First-principles data

Within HSE06 on r2SCAN geometries, a Zn atom (bonded to 4 O; 2.39 Å from the defect) (the lower in coupling of 2 such) at interstitial H (charge -1; as a hydroxyl; nearest metals Zn at 2.4 Å, Zn at 2.4 Å, Zn at 2.4 Å, Zn at 2.7 Å and Ga at 2.9 Å) in a-GaZnO (Ga:Zn = 1:2) (remark: such values missed their lab check; a learned potential made the glass; it may ionize in a larger cell; metals trap two of the electrons, and in HSE06 such forms are almost never as stable as charge +1; includes a lasting rearrangement of the glass; the sign means little, as η is near 1) is found to have a C_Q(⁶⁷Zn) of -27.1 MHz.

Within rev-vdW-DF2//r2SCAN+rVV10, the ligand transfer F* + BCl3 → Cl* + BFCl2, which hands Cl to a top Al atom (originally bonded to 2 O and 2 F) on (0001) surface of fluorinated α-Al$_{2}$O$_{3}$, 10.2 F atoms/nm² (cell area 1.37 nm²) (remark: r2SCAN+rVV10 missed its lab check on barriers; a lower path may exist; the starting site has a lower form) is found to have an activation energy from the adsorbed state of 0.06 eV, a transition-state energy relative to the separated reactants of -0.26 eV and a reverse activation barrier relative to the adsorbed products of 0.29 eV.

The reaction OH* + EtSH → SEt* + H2O (surface group's replacement) on hydroxylated bixbyite In2O3(111), with 3.4 bridging OH per nm² (1.78 nm² cell) was studied in RPBE//r2SCAN+rVV10 (remark: not checked against measurements; a barrierless path may exist; a higher saddle may lie on the way; the saddle covers only a later part of the step; the saddle covers only part of the step), where its E$_{a}$,rev (from adsorbed products) equals 0.65 eV.

Randomly placed Ta atoms on Hf sites in HfN (Fm-3m) (12.0 per 100 lattice sites, or 24% of the Hf sites) was studied in DFT-PBEsol, where its mass per unit volume equals 14.4 g/cm^3 and its ΔV/V$_{0}$ vs. the defect-free crystal with equal site count (uncertainty ≥ 0.5 percentage points) equals -1.9 %.

Within DFT-r2SCAN, interstitial hydrogen close to the interface of amorphous Al$_{2}$O$_{3}$ with the (001) face of In$_{2}$O$_{3}$ in the bixbyite structure (0.9 Å into the bixbyite In2O3 from interface 1, bonded to 1 O at charge +1, bonded to 1 Al + 1 In at charge -1) (remark: one site in one model; one charge is only metastable; includes a wider rearrangement of the stack; its depth differs with its charge; the same calculation in HSE06 missed its lab check) is found to have an E(+1/0) − E$_{V}$ in bixbyite In$_{2}$O$_{3}$ of 5.14 eV and an E(+1/-1) − E$_{V}$ in bixbyite In$_{2}$O$_{3}$ of 3.20 eV.

Within CCSD(T)//ωB97X-D3(BJ), gaseous ZnCl2(NHMe2) (name: dichloro(dimethylamine)zinc) (remark: not checked against measurements) is found to have a VIE of 10.45 eV, a first adiabatic ionization energy (cation fragmented but still loosely held together) of 9.06 eV, an AEA of 0.39 eV and a vertical detachment energy of the anion of 1.75 eV.

Within HISS, a regular O atom near the interface of amorphous SiO2 on rutile SnO2(101) (0.3 Å into the rutile SnO2 from interface 1, total charge +1, reaction: O-H → H on another O, sought towards the channel's middle) (remark: one path at one site in one model; not checked against measurements) is found to have an E$_{a}$,rev of 1.27 eV.

Within rev-vdW-DF2, SiH$_{2}$Cl$_{2}$ adsorbed on the Si-terminated (011) surface of MnP-type RhSi (axes b < a < c) with 10.1 F per nm² adsorbed beforehand (A = 1.58 nm²) (remark: the surface itself rearranges; the layer rearranges into a lower form than its reference; the layer has a lower arrangement that the search missed; may include a further rebuilding of the surface) is found to have a maximum Cl–Si bond distance in the adsorbate of 2.04 angstrom and a maximum Si–H bond distance in the adsorbate of 1.56 angstrom.

Within r2SCAN ΔSCF on r2SCAN+rVV10 geometries, a surface Ga atom (bonded to 3 As, and to O of the adsorbate; 0.6 Å below the adsorbate-free surface's top heavy atom) beside intact adsorbed MoO2Cl2 on clean In$_{0.5}$Ga$_{0.5}$As(110) (at a coverage of 0.69/nm²) (remark: its lab check passed, but had no case like this; the alloy is an ordered stand-in; its calibration, in a metal, may not carry over) is found to have a Ga 2p3/2 BE (vs. E$_{vac}$ of the adsorbate-free surface, one-point calibration to experiment) of 1121.77 eV.

substitutional Ge–V_Al pair diffusion along the Σ3 (112)[1$\bar{1}$0] symmetric tilt grain boundary in CsCl-type IrAl was studied in DFT-PBEsol (remark: not checked against measurements), where its migration energy along [1$\bar{1}$0] equals 2.36 eV, its migration energy along [11$\bar{1}$] equals 2.97 eV, its lowest-direction migration energy relative to bulk equals -0.18 eV and its migration barrier in the easiest direction minus the bulk's, plus the segregation energy equals -0.41 eV.

Within DFT-r2SCAN, an O atom (bonded to 4 In; 2.54 Å from the defect) at an O vacancy (charge +2; the missing O was bonded to 4 In; nearest metals In at 2.3 Å, In at 2.5 Å, In at 2.6 Å, In at 2.9 Å and In at 3.2 Å) in a-InGaZnO (In:Ga:Zn = 3:2:1) (remark: such values missed their lab check; a learned potential made the glass) is found to have a nuclear quadrupole coupling constant C_Q of ¹⁷O of -1.17 MHz and an electric field gradient asymmetry parameter of 0.41.

A C atom (in C5H9O2; bonded to H, O and 2 C) of reacted acetylacetone (enol) (turned into C5H9O2 (with H from the slab, on Si)) on α-cristobalite SiO$_{2}$(101) bearing 4.9 Si-H bonds per nm² (at a coverage of 0.61/nm²) was studied in PBEsol ΔSCF on r2SCAN+rVV10 geometries (remark: not checked against measurements; other products may be lower), where its C 1s photoelectron peak shift on the binding-energy scale, measured from C bonded to O and 2 C in Hacac vapour with heavy neighbours 1.25, 1.43 and 1.50 Å away equals -0.89 eV.

An O atom (bonded to 3 Ga; 3.65 Å from the defect) at interstitial H (charge +1; as a hydroxyl; nearest metals Zn at 2.5 Å, Ga at 2.5 Å, Ga at 2.6 Å, Zn at 2.6 Å and Ga at 2.7 Å) in a-InGaZnO (In:Ga:Zn = 1:4:1) was studied in HSE06 on r2SCAN geometries (remark: such values missed their lab check; a learned potential made the glass), where its nuclear quadrupole coupling constant C_Q of ¹⁷O equals 4.98 MHz.

A C atom (bonded to 3 C) of intact adsorbed Pt(MeCp)Me3 on Ru(0001) with a quarter monolayer of atomic oxygen adsorbed at hcp hollows in a (2×2) arrangement (at a coverage of 0.99/nm²) was studied in r2SCAN on r2SCAN+rVV10 geometries (remark: partly dissociated, with a bond stretched by over 18%), where its C Bader charge (ground state) equals 0.01 e and its core-hole-induced increase in the adsorbate's Bader electron count (overestimates CT) equals 0.84.

Within LAK on r2SCAN geometries, an O atom (bonded to 2 In and 1 Ga; to 3 In and 1 Ga without the defect; 2.25 Å from the defect) at an O vacancy (charge +2; the missing O was bonded to 3 In and 1 Zn; nearest metals Zn at 2.1 Å, In at 2.2 Å, In at 2.4 Å, In at 2.6 Å and In at 3.5 Å) in amorphous In-Ga-Zn oxide (In:Ga:Zn = 2:1:3) (remark: such values missed their lab check; a learned potential made the glass; includes a lasting rearrangement of the glass) is found to have a nuclear quadrupole coupling constant C_Q of ¹⁷O of 5.57 MHz.

WOF$_{4}$ + BCl$_{3}$ → W(BCl$_{2}$O)ClF$_{4}$ (addition, gas phase) was studied in transition-state theory with Eckart tunneling on r2SCAN-D4//ωB97X-D3(BJ) (remark: not checked against measurements; may be far slower at low pressure), where its base-10 logarithm of the limiting high-pressure rate constant k$_{∞}$ in cm³ molecule⁻¹ s⁻¹ at 100 °C equals -21.4, its base-10 logarithm of the limiting high-pressure rate constant k$_{∞}$ in cm³ molecule⁻¹ s⁻¹ at 200 °C equals -20.0, its base-10 logarithm of the limiting high-pressure rate constant k$_{∞}$ in cm³ molecule⁻¹ s⁻¹ at 300 °C equals -19.0 and its base-10 logarithm of the limiting high-pressure rate constant k$_{∞}$ in cm³ molecule⁻¹ s⁻¹ at 400 °C equals -18.3.